Crystal, Symmetry, Case, Functional, Remark, Result
γ-MnO2, C2/m, "(001) surface, 6.0 Å film", HSE, not the ground state, average distance from each atom to its closest neighbor 1.829 Å; extent of the slab's atomic coordinates along the surface normal 5.963 Å; min. internuclear distance 1.801 Å
CeRuSn, C2/m, "(001) surface, 14.4 Å film", r²SCAN, -, average distance from each atom to its closest neighbor 2.382 Å; extent of the slab's atomic coordinates along the surface normal 12.69 Å; min. internuclear distance 2.139 Å
HfNiSi3(100), "Cmmm, No. 65", d_slab = 5.8 Å, r²SCAN, -, average distance from each atom to its closest neighbor 2.328 Å; extent of the slab's atomic coordinates along the surface normal 4.143 Å; min. internuclear distance 2.152 Å
Cs2PbSn2Te4(010), "C2/m, No. 12", d_slab = 8.8 Å, HSE, -, average distance from each atom to its closest neighbor 3.022 Å; extent of the slab's atomic coordinates along the surface normal 8.042 Å; min. internuclear distance 2.745 Å
CsO4Br(001), "I4_1/amd, No. 141", d_slab = 14.8 Å, HSE, -, average distance from each atom to its closest neighbor 1.879 Å; extent of the slab's atomic coordinates along the surface normal 12.99 Å; min. internuclear distance 1.608 Å
ScHfZn2, -, "film with its surfaces parallel to the (110) planes, thickness of about 9 Å, with substitution of the outermost Hf by Zr", GGA-PBEsol, -, average distance from each atom to its closest neighbor 2.796 Å; z_max − z_min of the atomic positions 7.027 Å; nearest-neighbor distance between a substituted site and the rest of the film 2.778 Å
ordered PbSnSe0.5Te1.5(010), "C2/m, No. 12", d_slab = 6.7 Å, r²SCAN, -, average distance from each atom to its closest neighbor 2.960 Å; extent of the slab's atomic coordinates along the surface normal 4.585 Å; min. internuclear distance 2.756 Å
Ta3Cr, -, "(110) film, about 9 Å thick, with W for the outermost Cr", GGA-PBEsol, -, average distance from each atom to its closest neighbor 2.693 Å; z_max − z_min of the atomic positions 6.683 Å; nearest-neighbor distance between a substituted site and the rest of the film 2.679 Å
Hf2RhAu3(110), "P4mm, No. 99", d_slab = 9.8 Å, r²SCAN, -, average distance from each atom to its closest neighbor 2.745 Å; extent of the slab's atomic coordinates along the surface normal 7.537 Å; min. internuclear distance 2.618 Å
LaCN2F(100), "Cmcm, No. 63", d_slab = 5.8 Å, r²SCAN, -, average distance from each atom to its closest neighbor 1.681 Å; extent of the slab's atomic coordinates along the surface normal 3.984 Å; min. internuclear distance 1.219 Å
Sc3CoIn(10-10), "P6_3/mmc, No. 194", d_slab = 11.8 Å, r²SCAN, -, average distance from each atom to its closest neighbor 2.574 Å; extent of the slab's atomic coordinates along the surface normal 10.28 Å; min. internuclear distance 2.327 Å
ScRhPtSn(100), "I-4m2, No. 119", d_slab = 4.2 Å, r²SCAN, -, average distance from each atom to its closest neighbor 2.524 Å; extent of the slab's atomic coordinates along the surface normal 2.585 Å; min. internuclear distance 2.364 Å
VGe2(100), "I4/mmm, No. 139", d_slab = 9.7 Å, GGA-PBEsol, -, average distance from each atom to its closest neighbor 2.555 Å; extent of the slab's atomic coordinates along the surface normal 8.331 Å; min. internuclear distance 2.479 Å
BaZrPd2Sb2(11-20), "P-3m1, No. 164", d_slab = 6.8 Å, r²SCAN, -, average distance from each atom to its closest neighbor 2.823 Å; extent of the slab's atomic coordinates along the surface normal 5.109 Å; min. internuclear distance 2.656 Å
Zr3RuO, -, "film with its surfaces parallel to the (110) planes, approximately 9 Å thick, indexed in the ordered unit cell, with Hf on the outermost Zr sites", GGA-PBEsol, -, average distance from each atom to its closest neighbor 2.276 Å; z_max − z_min of the atomic positions 8.195 Å; nearest-neighbor distance between a substituted site and the rest of the film 2.069 Å
BaLa8Ir4(110), "C2/m, No. 12", d_slab = 12.3 Å, GGA-PBEsol, -, average distance from each atom to its closest neighbor 2.799 Å; extent of the slab's atomic coordinates along the surface normal 11.37 Å; min. internuclear distance 2.606 Å
double perovskite La2ZnPtO6(010), -, d_slab = 8.6 Å, r²SCAN, -, average distance from each atom to its closest neighbor 2.066 Å; extent of the slab's atomic coordinates along the surface normal 7.631 Å; min. internuclear distance 1.948 Å
Y2ZnIn(110), "P4/mmm, No. 123", d_slab = 10.1 Å, r²SCAN, -, average distance from each atom to its closest neighbor 3.117 Å; extent of the slab's atomic coordinates along the surface normal 7.810 Å; min. internuclear distance 3.061 Å
Ag2CuInS4(100), "I-4, No. 82", d_slab = 5.6 Å, r²SCAN, -, average distance from each atom to its closest neighbor 2.256 Å; extent of the slab's atomic coordinates along the surface normal 5.481 Å; min. internuclear distance 2.075 Å
rutile-type PdF2(001), -, d_slab = 5.2 Å, r²SCAN, -, average distance from each atom to its closest neighbor 1.967 Å; extent of the slab's atomic coordinates along the surface normal 3.391 Å; min. internuclear distance 1.950 Å
HfVGe(001), "P4/nmm, No. 129", d_slab = 7.2 Å, r²SCAN, -, average distance from each atom to its closest neighbor 2.616 Å; extent of the slab's atomic coordinates along the surface normal 4.833 Å; min. internuclear distance 2.588 Å
U2N2Te(101), "I4/mmm, No. 139", d_slab = 3.7 Å, GGA-PBEsol, -, average distance from each atom to its closest neighbor 2.306 Å; extent of the slab's atomic coordinates along the surface normal 1.939 Å; min. internuclear distance 2.124 Å
MgCd2SSe2(010), "Cmc2_1, No. 36", d_slab = 10.9 Å, HSE, -, average distance from each atom to its closest neighbor 2.499 Å; extent of the slab's atomic coordinates along the surface normal 8.975 Å; min. internuclear distance 2.329 Å
YCoGa, P-62m, "(10-10) surface, 11.9 Å film", r²SCAN, -, average distance from each atom to its closest neighbor 2.598 Å; extent of the slab's atomic coordinates along the surface normal 10.60 Å; min. internuclear distance 2.497 Å